DFT results

According to MS-PBEl, Ga2AlB2Sb5 in Cm has a volume of 24.6 Å^3/atom.
At the DFT (r2SCAN) level, Y4ZrTiZn6 in C2/m (remark: doubtful: two programs disagree under PBEsol) shows a magnetization M of 0.02 μB/atom.
At the hybrid DFT (HSE06) level, In3B2AsSb4 in R3m (remark: doubtful) shows a calculated direct band gap of 0.411 eV.
At the DFT-PBEsol level, SrPtAs in P63/mmc shows a ΔEf of -1.00 eV atom⁻¹.
According to DFT (r2SCAN), Zn4SeS2Te in Cm (remark: doubtful) has an εs of 9.5.
At the SevenNet-0 (machine-learned potential) level, Ca3ZnAl3Cd2 in P-62m (remark: doubtful: it relaxed to a cell whose proportions differ from the given one's by over 8%) shows a VRH shear modulus G of 16.90 GPa, an E_VRH of 44.98 GPa, an elastic constant C11 of 64.85 GPa, an elastic constant C12 of 32.93 GPa, an elastic constant C13 of 35.01 GPa and an elastic constant C33 of 63.05 GPa.
At the DFT-PBEsol level, NbMoSi2 in Imm2 (with the lattice vectors of NbMoAs2) shows a calculated bandgap energy of 0.00 eV.
According to DFT-PBEsol, Ti4CuAg in P4/mmm (with the lattice vectors of Ti4AuAg) has a c-axis resistivity–mean free path product of 21.02 10⁻¹⁶ Ω m².
According to r2SCAN+D3(BJ), In2Sc3P2N3 in C2/m has a N(E) within ~0.4 eV of EF of 0.158 states/eV per atom.
At the hybrid DFT (HSE06) level, SrBiAsO6 in P312 (-2.4% (0001) biaxial strain) shows a calculated direct band gap of 3.905 eV, a strain energy per atom of 15.98 meV atom⁻¹ and an average in-plane stress (tensile positive) of -7.687 GPa.
At the DFT-PBEsol level, Zn6SSe4Te in P3m1 shows an electron effective mass of 0.10 m_0.
At the DFT-PBEsol level, Ti3Mo3Ge2Si in P-62m (-1% uniaxial strain along [0001]) shows a volume of 15.0 Å^3/atom.